DFT results

transition-state theory on rev-vdW-DF2//r²SCAN+rVV10 (no better than guessing on published processes) gives the initial uptake of tetrakis(dimethylamido)hafnium after the inhibitor 3-hexyne (100 Pa; a layer with a one-molecule gap in each cell wherever it stays) on bare W(110) versus AlN(0001), with NH2 on three in four of the top Al atoms and NH3 on the rest (precursor at 10 Pa) (remark: this method missed its lab check on sticking probabilities; first steps on ideal surfaces, not a film's selectivity; this approach missed its lab check on selectivity; uptake on W(110) is rough) a log10 uptake rate on W(110) minus log10 uptake rate on AlN at 150 °C of 1.0, a log10 uptake rate on W(110) minus log10 uptake rate on AlN at 250 °C of 0.3 and a log10 uptake rate on W(110) minus log10 uptake rate on AlN at 350 °C of -0.1.